{"formula": "GaP (F-43m) with C on 1.56% of the P sites (3.9×10²⁰ cm⁻³)", "case": "periodic array of neutral dopants, at the undoped r2SCAN lattice, no spin-orbit coupling", "xc": "LAK on r²SCAN geometries", "remark": "the same calculation in HSE06 missed its lab check", "theoretical band gap change of the undoped host at the same hole concentration in a jellium background [eV]": 0.011, "optical mass of the pristine host at the same hole density with compensating jellium [mₑ]": 0.474, "unscreened plasma energy of the undoped host at the same hole concentration with a jellium background [eV]": 1.06}
{"formula": "a-MgAl2O4", "case": "one N2 molecule, solute at rest in its lowest-energy site in one amorphous cell, centred 2.54 Å from the nearest atom of the solute-free host, minimum solute–host separation r(N–Mg) = 2.45 Å", "xc": "r²SCAN+rVV10", "remark": "a learned potential made the glass", "total Bader charge of the molecule [e]": -0.13, "molecular bond length [Å]": 1.111, "largest single-atom displacement of the glass network [Å]": 0.17, "deformation energy of the glass [eV]": 0.16}
{"formula": "Ga on Si's site near the interface of SiO2 on the polar faces of GaN", "case": "2.0 Å into the amorphous SiO2 from interface 1, the Ga face, (0001), of GaN against SiO2, at a site bonded to 4 O, Fermi level at the VBM of GaN, against α-Ga and Si", "xc": "DFT (r2SCAN)", "remark": "one site in one model; not checked against measurements", "E^f (q = 0) [eV]": 5.21, "E^f (q = -1) [eV]": 5.66}
{"formula": "protonolysis reaction Zr(NH2)2Cl2(g) + NH3(g) → Zr(NH2)3Cl(g) + HCl(g)", "xc": "collision-limit rate theory on ωB97M-V//ωB97X-D3(BJ)", "remark": "this method missed its lab check on rates; no saddle was found, and the real rate may be far lower", "log₁₀ of an upper limit to the reaction efficiency per collision at 100 °C in the high-pressure limit": -13.5, "log₁₀ of an upper limit to the reaction efficiency per collision at 200 °C in the high-pressure limit": -10.7, "log₁₀ of an upper limit to the reaction efficiency per collision at 300 °C in the high-pressure limit": -8.8, "log₁₀ of an upper limit to the reaction efficiency per collision at 400 °C in the high-pressure limit": -7.5}
{"formula": "one Xe atom on free-standing graphene with a six-atom hole (one ring)", "xc": "HSE06-D3(BJ) on r²SCAN+rVV10 geometries", "remark": "r2SCAN+rVV10 missed its lab check on the few such cases measured", "physical adsorption energy (negative = energetically favorable) [eV]": -0.242}
{"formula": "(Sr, Ta):ZrO2, antipolar orthorhombic Pbca, Sr/(all cations) = 6.25%, Ta/(all cations) = 12.5%", "case": "fully relaxed, single Zr26Ta4Sr2O64 SQS", "xc": "DFT (r2SCAN)", "remark": "not checked against measurements", "total energy difference with respect to the polar Pca2_1 polymorph [meV per formula unit]": -5.2}
{"formula": "bare β-Si3N4 (0001) surface", "case": "N atom (bonded to N and O) of intact adsorbed N2O, coverage = 0.67/nm2", "xc": "HSE06 ΔSCF on r²SCAN+rVV10 geometries", "remark": "its lab check passed, but had no case like this; the surface is metastable, as it has a lower form; less sure, as electrons probably drifted into a level that the hole pulls down", "N 1s binding energy (referenced to the vacuum level of the adsorbate-free surface, calibrated to one measured line) [eV]": 406.93, "binding energy offset of the nitrogen 1s photoemission peak from the substrate's own peak [eV]": 4.28}
{"formula": "amorphous multicomponent oxide with In, Ga and Zn cations in a mole ratio of 1:1:2", "case": "Zn atom (bonded to 4 O; 4.00 Å from the defect) at an O vacancy holding two H (charge 0; as two H on metals; the missing O was bonded to 1 Ga and 2 Zn; nearest metals Ga at 1.9 Å, Zn at 1.9 Å, Zn at 2.1 Å, Zn at 3.1 Å and Ga at 3.3 Å)", "xc": "LAK on r²SCAN geometries", "remark": "such values missed their lab check; a learned potential made the glass", "C_Q (e²qQ/h) of ⁶⁷Zn [MHz]": 38.4}
{"formula": "hydroxylated monoclinic HfO2(-111), with 2.3 terminal OH and 2.3 bridging OH per nm²", "case": "surface Hf atom (bonded to 6 O, and to I of the adsorbate; 1.6 Å below the adsorbate-free surface's top heavy atom; one of 3 alike) beside intact adsorbed TiI4, coverage 0.76 per nm²", "xc": "HSE06 ΔSCF on r²SCAN+rVV10 geometries", "remark": "its lab check passed, but had no case like this; its calibration, in a metal, may not carry over; a bond of the surface opens; less sure for a transition metal in a compound", "Hf 4f7/2 binding energy (referenced to the vacuum level of the adsorbate-free surface, calibrated to one measured line) [eV]": 21.49}
{"formula": "mono-H-terminated Ge(111), one H per top-layer Ge", "case": "etch step (*Ge)SiH3 + H(g) → *Ge• + SiH4(g) (H• breaking the last Si-Ge back bond, from the Si side), surface area of 1.25 nm² per cell", "xc": "HSE06-D3(BJ)//r²SCAN+rVV10 with a CCSD(T) cluster correction", "remark": "not checked against measurements", "ΔE_rxn (separated reactants → separated products) [eV]": -1.09, "ΔE_rxn (separated reactants → adsorbed products, before desorption) [eV]": -1.31, "desorption energy of the volatile product [eV]": 0.22}
{"formula": "fluorinated ZnO(10-10) surface of wurtzite, 11.9 F per nm²", "case": "C atom (in C5HF6O2; bonded to 3 F and C; one of 2 alike) of reacted hexafluoroacetylacetone (enol) (split into C5HF6O2 (on Zn) and H (on O)), coverage = 0.75/nm2", "xc": "HSE06 ΔSCF on r²SCAN+rVV10 geometries", "remark": "not checked against measurements; the surface is metastable, as it has a lower form; other products may be lower", "C 1s BE shift relative to the free Hhfac molecule (C bonded to 3 F and C), 2-atom average [eV]": -0.45}
{"formula": "(111) CdF2", "case": "reaction Cd* + 2 F* + C2H6(g) → Cd vacancy + CdF(C2H5)(g) + HF(g) at a top Cd atom (originally bonded to 7 F), surface area of 1.50 nm² per cell", "xc": "ωB97M-V//r²SCAN+rVV10", "remark": "r2SCAN+rVV10 missed its lab check on which materials etch", "overall reaction energy, normalized per atom removed [eV]": 5.26}
{"formula": "Cl-adsorbed GaAs(110) (θ = 3.0 Cl/nm², initially adsorbate-free surface)", "case": "surface area of 1.35 nm² per cell", "xc": "r²SCAN+rVV10", "remark": "a rebuilt layer, which a real surface needn't reach; from a provisional projection", "ICOHP(Cl-Ga), mean for added Cl bonded to 1 Ga [eV]": -6.74, "mean Cl-Ga bond order (ICOBI) for added Cl bonded to 1 Ga": 0.92}
{"formula": "bixbyite In2O3", "sg": "Ia-3", "case": "Os on In's site, charge +3, spin 1, on the In site with 6 O at a mean 2.19 Å, about C2 symmetry", "xc": "DD-PBE0 on HSE06 geometries", "net unpaired spin on all indium atoms combined [electrons]": 0.05, "net unpaired spin on all oxygen atoms combined [electrons]": 0.65, "net unpaired spin on all osmium atoms combined [electrons]": 1.30}
{"formula": "pristine Ir(111)", "case": "C atom (in C5H7O2; bonded to 3 H and C; one of 2 alike) of the adsorbed product of the step Cu(acac)2 → Cu(acac)* + acac*, coverage = 0.98/nm2", "xc": "RPBE ΔSCF on r²SCAN+rVV10 geometries", "remark": "not checked against measurements; the product may have lower forms", "C 1s BE shift from C with 4 bonded H neighbors in CH4 vapor (WF of the adsorbate-free surface added) [eV]": -0.69}
{"formula": "amorphous oxide of Ga and Zn in the atomic ratio 1:1", "case": "O atom (bonded to 2 Ga and 1 Zn; 2.88 Å from the defect) at an O vacancy holding one H (charge +1; as H on metal; the missing O was bonded to 2 Ga and 1 Zn; nearest metals Zn at 1.9 Å, Ga at 2.0 Å, Ga at 3.1 Å, Zn at 3.3 Å and Zn at 3.5 Å)", "xc": "LAK on r²SCAN geometries", "remark": "such values missed their lab check; a learned potential made the glass; the sign means little, as η is near 1", "nuclear quadrupole coupling constant C_Q of ¹⁷O [MHz]": -3.11}